DFT results

- beta-Si3N4, nitrogen–silicon divacancy (V_N–V_Si), on N bonded to 3 Si at 1.73 Å on average, magnetization 0 μB per cell at charge -1 and 1 μB per cell at charge -2, not the lowest-energy form at charge -1: r²SCAN (remark: a lower electronic state was found; one charge is never the lowest (negative U); such barriers missed their lab check, and real ones can be far lower) classical capture barrier from the configuration-coordinate curves (hole capture at charge -2) 0.11 eV, Marcus capture barrier (hole capture at charge -2) 0.10 eV
- B-Ta2O5, copper on the tantalum site (Cu_Ta): HSE06 distance from the Cu atom to its nearest neighbour, O (charge +4) 1.88 Å, displacement of the Cu atom from the lattice site (charge +4) 0.53 Å, distance from the Cu atom to its nearest neighbour, O (charge +3) 1.89 Å, displacement of the Cu atom from the lattice site (charge +3) 0.51 Å, distance from the Cu atom to its nearest neighbour, O (charge +2) 1.89 Å, displacement of the Cu atom from the lattice site (charge +2) 0.51 Å